DFT results

HSE06 run on BaBiCaF (P4/nmm) finished: heat of formation = -2.1 eV per atom
r2SCAN run on Al₇As₃Bi₂P₂ (R3m), +0.8% biaxial strain parallel to (0001) finished: unit cell dimension a = 4.129 Å, c-axis length = 70.45 Å, calculated density = 4.279 g/cm³, average nearest-neighbor distance ⟨d_NN⟩ = 2.475 Å, shortest P–X distance (X in the first shell) = 2.368 Å, longest center-to-vertex distance in the P coordination polyhedron = 2.479 Å
TPSS run on C₃MoTaTi (C2/m) (remark: doubtful: it includes the strain energy of another functional's geometry) finished: heat of formation = -0.6 eV per atom
PBEsol run on Ir3Te2 (R32), on the lattice of Pt3Te2 finished: calculated band gap = 0.0 eV
PBEsol run on Ga₇Ni₂Sc (I4/mmm) finished: heat of formation = -0.5 eV per atom
PBEsol run on AgBi₃O₆ (P2/m) finished: heat of formation = -1.0 eV per atom
rev-vdW-DF2 run on Pt₂S₂Se₄V (P3̄m1), ferromagnetic finished: magnetic moment per atom = 0.2 μ_B/atom
r2SCAN run on AlAs₃Ga₄N₂ (R3m), uniaxial [11̄00] strain of +2%, laterally clamped finished: average nearest-neighbor distance ⟨d_NN⟩ = 2.174 Å, shortest As–X distance (X in the first shell) = 2.352 Å, longest center-to-vertex distance in the As coordination polyhedron = 2.451 Å
PET-OMat-S (machine-learned potential) run on AlIr₅Nb₂ (Pmmm) (remark: without LO-TO splitting) finished: highest optical phonon frequency at Γ = 308 cm-1
r2SCANh run on Br₃Si (R3̄) finished: calculated min. direct gap = 5.404 eV
SCAN run on VFe2Al (Fm-3m), +0.5% biaxial strain in the (001) plane finished: strain energy = 0.980 meV/atom, mean in-plane stress (negative in compression) = 3.001 GPa
SevenNet-l3i5 (machine-learned potential) run on Hf₂LaMg₃ (P4/mmm) finished: G_H = 19.80 GPa, E_VRH = 53.48 GPa, elastic stiffness c11 = 85.86 GPa, elastic stiffness c12 = 34.13 GPa, elastic stiffness c13 = 55.48 GPa, elastic stiffness c33 = 78.87 GPa
r2SCAN run on zincblende MgS finished: mean electronic dielectric constant ε_∞ = 3.761, directionally averaged long-wavelength refractive index = 1.939, birefringence (n_e − n_o) = 0.000 [lab value: MgS (Fm-3m): refractive index = 2.271 (at 589 nm, 298 K); MgS (rock-salt, Fm-3m): electronic permittivity = 5.11]
PET-OMat-S (machine-learned potential) run on ordered Pb₃Zn₂SeTe₀.₅S₃.₅ (Pm) finished: lowest optical phonon frequency at Γ (imaginary shown as negative) = 20.17 cm-1
TASK run on double perovskite Cl₆Cs₂NaYb, (001)-plane biaxial strain: +2.4%, cell clamped out of plane (remark: doubtful) finished: hole eff. mass (directional harmonic avg.) = 2.344 m₀
PBEsol run on ScGaO3 (P63/mmc), on the lattice of ScInO3 finished: lowest optical phonon frequency at Γ (imaginary shown as negative) = -45.88 cm-1, mean electronic dielectric constant ε_∞ = 5.209, directionally averaged long-wavelength refractive index = 2.282